First-principles data

## K1 Lu1 O2 (space group R-3m, #166)
r2SCAN results
theoretical density: 6.72 g/cm³
energy relative to competing phases: -166 meV atom⁻¹
E_coh: 5.73 eV atom⁻¹

## MoAg55Al8 (space group P4/mmm)
r2SCAN results
theoretical density: 9.54 g/cm³
energy relative to competing phases: 45 meV atom⁻¹
E_coh: 3.01 eV atom⁻¹
DOS at the Fermi level: 0.29 per eV per atom